Calculated properties

- BaSr2Mg2As4 [C2/m, #12]: PBEsol volume 27 Å³/atom
- NiCu3Al2 [P-3m1]: PBEsol volume 12 Å³/atom
- Mg2ZnBN3 [P6_3/mmc, #194]: HSE06 calculated smallest direct gap 2.052 eV
- Nb2IrPt5 [I4/mmm, #139], -1% strain applied along the [100] axis: LDA density of states within about 0.2 eV of the Fermi level 0.976 states/eV per atom
- In3Ga2AsSb4 [R3m, #160]: HSE06 formation energy -0.2 eV/atom
- Zr2PdCu [P4/mmm]: PBEsol bulk modulus 142 GPa
- ScBiSb2Se2Te4 [Pm], +1.5% biaxial strain in the (010) plane, other dimensions held: r2SCAN+D3(BJ) lowest optical phonon at the zone centre (negative if imaginary) 37.44 cm⁻¹
- La2Mn2O3Te2 [I4/mmm, #139], -2.4% (100) biaxial strain, out-of-plane dimension fixed: LDA+U net magnetic moment 0.0 μB/atom